Computed values

Calculations on orthorhombic TaVWSi6 (010) (space group Fmm2) (7.9 Å film) with r²SCAN yield an E_vac − E_F of 4.33 eV.
Calculations on Se-site vanadium in monoclinic Li4SeO5 (space group C2/c) (1 in 4) with PBEsol+U (remark: doubtful: the result may owe much to the strain of another method's geometry) yield a highest spin moment of any atom of 0.447 Bohr magnetons.
Calculations on Sn-site As (As_Sn) (2-fold site) in orthorhombic CaSn2O4 (space group Imma) (25% As) with r²SCAN yield a net spin magnetization integrated over the cell of 1 Bohr magnetons and a highest spin moment of any atom of 0.199 Bohr magnetons.
Calculations on hexagonal SrPdSb (11-20) (space group P-6m2) (4.5 Å film) with HISS+SOC (remark: doubtful: it includes the strain energy of another functional's geometry) yield a surface formation energy of 0.84 J/m^2.
Calculations on a (100) slab of Rh4Ni5 (about 8 Å thick ({110} on the underlying cubic axes)) with r²SCAN yield a computed band-gap energy of 0.00 eV.
With r²SCAN, we obtain for Au-site Cd (Cd_Au) (5-fold site) in orthorhombic Ba2Au3CuAs4 (space group C222) (1 in 9) a lattice parameter a of 6.587 Å, a lattice parameter b of 6.627 Å, a c-axis length of 10.43 Å, a ⟨d_NN⟩ (dopant site, 5-fold coordination) of 2.744 Å and a volume change per atom of 1.029 %.
With r²SCAN, we obtain for Ge substituting for Ga (next to 3 As and 1 Te) in Ga5As3Te3 (space group Pmm2) (1 in 15) a lattice parameter a of 4.108 Å, a lattice parameter b of 12.30 Å, a c-axis length of 5.833 Å, a ⟨d_NN⟩ (dopant site, 4-fold coordination) of 2.588 Å and a volume change per atom of 0.863 %.
With r²SCAN, we obtain for tetragonal Zr4WZn3 (110) (space group P4/mmm) (9.5 Å film) a density of states within about 0.2 eV of the Fermi energy of 0.851 states/eV per atom.